Computed values

We ran SevenNet-l3i5 (machine-learned potential) on Fe2PdMn (P3m1) (+2% biaxial strain in the (0001) plane) (remark: not the ground state; doubtful: it relaxed to a cell whose proportions differ from the given one's by over 8%) and found that its E(ε) − E(0) is -8.594 meV atom⁻¹ and its mean in-plane stress σ_∥ (positive = tensile) is 2.623 GPa.